Computed values

Compound & Case & Functional & Remark & Result \\
\hline
otherwise H-covered diamond(110) & reaction C2H4(g) → C2H4* (addition to dangling bonds; one C atom bonds to each site) at two top atoms that face each other across a trough (bare C and bare C), 1.07 nm² cell & RPBE//r2SCAN+rVV10 & r2SCAN+rVV10 missed its lab check on barriers & Ea (relative to the adsorbed state) 0.78 eV; transition-state energy relative to the separated reactants 0.98 eV; reverse activation energy 3.44 eV; overall reaction barrier, maximum energy rise from any state to a subsequent state 0.98 eV \\
otherwise adsorbate-free GaSb(110) surface & reaction C2H5* → H* + C2H4(g) (β-hydride elimination; the group's β H atom goes to a surface Sb atom that is three or more bonds from its site) at two bonded surface atoms (Ga-C2H5 and bare Sb), surface cell area 1.58 nm² & RPBE//r2SCAN+rVV10 & not checked against measurements & barrier height 1.97 eV; reverse activation energy from the adsorbed products 0.06 eV \\
LaF3(0001) surface & ligand transfer F* + SiF2Cl2 → Cl* + SiF3Cl, which hands Cl to a top La atom (originally bonded to 9 F), surface unit cell of 1.33 nm² & RPBE//r2SCAN+rVV10 & r2SCAN+rVV10 missed its lab check on barriers; a higher saddle may lie on the way; other bonds change too & activation energy Ea, referenced to the adsorbed state 0.16 eV \\
hydroxylated α-cristobalite SiO2(101) (single silanols, 4.9 OH/nm²) & reaction O-GeH3* + NH3 → O-GeH2(NH2)* + H2 (co-reactant's ligand exchange; following O-H* + Ge2H6 → O-GeH3* + GeH4; the grafted Ge is bonded to one O of the surface; GeH3 = germyl), 1.63 nm² surface cell & rev-vdW-DF2//r2SCAN+rVV10 & r2SCAN+rVV10 missed its lab check on barriers & forward barrier from the adsorbed state 1.70 eV; transition-state energy relative to the separated reactants 1.00 eV; reverse activation energy relative to the adsorbed products 1.43 eV \\
bare Rh(111) & reaction ZnEt* → Zn* + Et* (further dissociation; following ZnEt2 → ZnEt* + Et*; the grafted Zn is bonded to three Rh of the surface), 0.99 nm² cell & rev-vdW-DF2//r2SCAN+rVV10 & not checked against measurements; its electronic state is in doubt; r2SCAN+rVV10's magnetism here may be an artefact & barrier height 0.37 eV; reverse activation energy 0.25 eV \\
ZnF2(110) surface & ligand transfer F* + AlCl3 → Cl* + AlFCl2, which hands Cl to a top Zn atom (originally bonded to 5 F), surface unit cell of 1.65 nm² & r2SCAN+rVV10 & this method missed its lab check on barriers; no saddle was found & activation energy Ea, referenced to the adsorbed state 2.41 eV \\
clean anatase TiO2(101) surface & reaction Ti(OiPr)4 → Ti(OiPr)3* + OiPr* (dissociative adsorption), surface cell area 1.16 nm² & r2SCAN+rVV10 & this method missed its lab check on barriers; a higher saddle may lie on the way; crowded by its periodic images; the saddle covers only a later part of the step & Ea (relative to the adsorbed state) 0.05 eV; transition-state energy relative to the separated reactants -2.54 eV; overall reaction barrier, maximum energy rise from any state to a subsequent state 0.05 eV \\
MgF2(110) surface & ligand transfer F* + SiHCl(CH3)2 → H* + SiFCl(CH3)2, which hands H to a top Mg atom (originally bonded to 5 F), surface unit cell of 1.58 nm² & ωB97M-V//r2SCAN+rVV10 & r2SCAN+rVV10 missed its lab check on barriers; a lower path may exist; the barrier may be largely the molecule's release from another site & activation energy Ea, referenced to the adsorbed state 1.57 eV; transition-state energy relative to the separated reactants 0.58 eV; reverse barrier height referenced to an intermediate 0.05 eV \\
a-SiCN:H with 21 at.% H (modeled as Si46N32C26H28) & reaction Si-C + H2 → Si-H + H-C of one molecule with one Si-C bond, at the bond with the lowest TS energy found & rev-vdW-DF2 on r2SCAN+rVV10 geometries & barely checked against measurements; the glass is a bond-switching model; this glass's gap and easiest reactions may be those of defects; probably about 0.2 eV too low, to judge by coupled cluster on molecules & transition-state energy above the molecule's lowest state beside the bond 1.40 eV \\
H/Ge(111) & reaction GeH3SiH3(g) + H* → GeH3* + SiH4(g) (exchange with a surface group; the molecule's Ge atom gives one of its own H atoms to the leaving group, and takes the surface's) at a surface Ge atom, surface cell area 1.25 nm² & rev-vdW-DF2//r2SCAN+rVV10 & not checked against measurements & Ea (relative to the adsorbed state) 1.35 eV; transition-state energy relative to the separated reactants 1.14 eV; reverse activation energy from the adsorbed products 1.72 eV; overall activation energy, largest rise from any state to a later one, with desorption included 1.35 eV \\
clean (10-10) face of GaN & reaction Ga(CH3)3(g) → Ga(CH3)2* + CH3* (dissociative adsorption; Ga(CH3)2 goes to the N atom and CH3 to the Ga atom) at two top atoms that face each other across a trough (bare Ga and bare N), surface cell area 1.32 nm² & ωB97M-V//r2SCAN+rVV10 & r2SCAN+rVV10 missed its lab check on barriers & Ea (relative to the adsorbed state) 0.03 eV; transition-state energy relative to the separated reactants -1.72 eV; reverse activation energy 0.35 eV \\
H/Si(111) & reaction CH3(g) + H* → CH4(g) (abstraction by a radical) at a surface Si atom, surface cell area 1.15 nm² & HSE06-D3(BJ)//r2SCAN+rVV10 & r2SCAN+rVV10 missed its lab check on barriers & Ea (relative to the adsorbed state) 0.06 eV; transition-state energy relative to the separated reactants -0.07 eV; reverse activation energy from the adsorbed products 1.38 eV; overall activation energy, largest rise from any state to a later one, with desorption included 0.13 eV \\
β-Si3N4(0001) with 6.0 OH and 6.0 NH per nm² & etch step (*N)2(*NH)SiF + HCl(g) → (*N)(*NH)SiClF + *NH (HCl breaking the Si-N back bond (to *N)), 1.50 nm² cell & HSE06-D3(BJ)//r2SCAN+rVV10 & r2SCAN+rVV10 missed its lab check on barriers; the surface is metastable, as it has a lower form & forward barrier from the adsorbed state 1.64 eV \\
fluorinated alpha-Al2O3(0001), 10.2 F/nm² & ligand transfer F* + SiCl4 → Cl* + SiFCl3, which hands Cl to a top Al atom (originally bonded to 2 O and 2 F; already with 1 Cl in place of as many F), surface unit cell of 1.37 nm² & r2SCAN+rVV10 & this method missed its lab check on barriers; a lower path may exist; the starting surface has a lower form & activation energy Ea, referenced to the adsorbed state 1.73 eV; transition-state energy relative to the separated reactants 1.34 eV; reverse activation energy from the adsorbed products 0.98 eV \\
otherwise clean Si0.5Ge0.5(001)-2×1, strained to the lattice of Si (−2.0%) & reaction BCl* → B* + Cl* (decomposition of an adsorbed fragment; the group's Cl moves to a surface Ge atom that is bonded to its site) bridging neighbouring atoms of two dimers in one row (Si and Si), 2.36 nm² cell & HSE06-D3(BJ)//r2SCAN+rVV10 & r2SCAN+rVV10 missed its lab check on barriers; a state with two lone dangling bonds may have a lower, spin-polarized form; one random arrangement of the alloy; the reference surface relaxed to a lower form & barrier height 1.51 eV; reverse activation energy 0.94 eV \\
amorphous-phase ZrF4 & ligand transfer F* + Si(CH3)4 → CH3* + SiF(CH3)3, which hands CH3 to a top Zr atom (originally bonded to 6 F), surface unit cell of 1.39 nm² & ωB97M-V//r2SCAN+rVV10 & r2SCAN+rVV10 missed its lab check on barriers; one site of one small amorphous model & activation energy Ea, referenced to the adsorbed state 1.57 eV; transition-state energy relative to the separated reactants 1.08 eV; reverse activation energy from the adsorbed products 1.28 eV; overall energy barrier, desorption included (largest energy rise from any state to any later state) 1.57 eV \\
(10-10) face of AlN with all outermost Al singly NH2-terminated and all outermost N singly H-terminated & reaction N-AlMe2* + NH2 → N-AlMe(CH2)* + NH3 (hydrogen abstraction by a radical; following N-H* + AlMe3 → N-AlMe2* + CH4; the grafted Al is bonded to one N and one NH2 of the surface), 0.93 nm² surface cell & rev-vdW-DF2//r2SCAN+rVV10 & not checked against measurements & forward barrier from the adsorbed state 0.20 eV \\
clean Ni(111) & etch step HCl(g) → Cl (on 3 Ni) + H (on 3 Ni) (HCl breaking its H-Cl bond), surface unit cell of 0.83 nm² & r2SCAN+rVV10 & not checked against measurements; no saddle was found & transition-state energy relative to the initial state of the path 0.00 eV \\
bare TiN(100) facet & reaction GaEt3 → GaEt2* + Et* (dissociative adsorption), surface cell area 1.16 nm² & r2SCAN+rVV10 & this method missed its lab check on barriers; a structure isn't fully relaxed & Ea (relative to the adsorbed state) 0.79 eV; transition-state energy relative to the separated reactants -0.93 eV; reverse activation energy 0.06 eV; overall reaction barrier, maximum energy rise from any state to a subsequent state 0.79 eV \\
hydroxylated m-HfO2(-111) (2.3 terminal OH nm⁻², 2.3 bridging OH nm⁻²) & reaction O-SiH2(NEt2)* + H2O → O-SiH2(OH)* + HNEt2 (co-reactant's ligand exchange; following O-H* + SiH2(NEt2)2 → O-SiH2(NEt2)* + HNEt2; the grafted Si is bonded to one O of the surface), surface cell area 1.31 nm² & RPBE//r2SCAN+rVV10 & r2SCAN+rVV10 missed its lab check on barriers; a higher saddle may lie on the way; the barrier may be largely the molecule's release from another site & highest minimum-to-saddle barrier 0.39 eV; transition-state energy relative to the separated reactants -0.07 eV; Eb,rev from an intermediate state 0.43 eV; overall activation energy, largest rise from any state to a later one, with desorption included 0.39 eV \\
a-Si:H with C_H = 10 at.% (simulation cell: H12Si108) & reaction Si-H + H2S → Si-SH + H2 of one molecule with one Si-H bond, bond length 1.5 Å (site chosen for a low product energy), attacked Si bonded to 1 H and 3 Si, leaving H bonded to 1 Si & PBE0-D3(BJ) on r2SCAN+rVV10 geometries & barely checked against measurements; a learned potential made the glass; other bonds change too; probably about 0.2 eV too low, to judge by coupled cluster on molecules; includes the molecule's move from another atom, where it may react more easily & transition-state energy above the molecule's lowest state beside the bond 1.96 eV \\
hydroxylated monoclinic ZrO2(001), with 7.5 bridging OH per nm² & reaction O-H* + ZnEt2 → O-ZnEt* + C2H6 (first ligand exchange), 1.07 nm² cell & r2SCAN+rVV10 & this method missed its lab check on barriers & forward barrier from the adsorbed state 0.54 eV; transition-state energy relative to the separated reactants -0.63 eV; reverse activation energy relative to the adsorbed products 1.63 eV; overall activation energy (maximum energy increase from any state to any later state, including desorption) 0.54 eV \\
InN(0001) with H background coverage around the reaction site & reaction H2(g) + Cl* → H* + HCl(g) (exchange with a surface group; the molecule's H atom bonds to the surface group's Cl atom, and the rest of the molecule stays on the surface) at a surface In atom, H adatoms at 0.75 per surface atom, one of them on an adjacent In, 1.30 nm² cell & HSE06-D3(BJ)//r2SCAN+rVV10 & not checked against measurements; no saddle was found & Ea (relative to the adsorbed state) 1.56 eV \\
amorphous phase of TiSi2O6 & reaction Si-O + H2O → Si-OH + H-O of one molecule with one Si-O bond, at a representative 1.61 Å Si–O bond, attacked Si coordinated by 4 O, leaving O by 1 Si and 1 Ti, Si–O–Ti angle 139° & PBE0-D3(BJ) on r2SCAN+rVV10 geometries & barely checked against measurements; a learned potential made the glass; other bonds change too; probably about 0.2 eV too low, to judge by coupled cluster on molecules; the search is unsure in glasses with a metal; the attacked bond doesn't fully break; a higher saddle may lie on the way & transition-state energy above the molecule's lowest state beside the bond 1.43 eV \\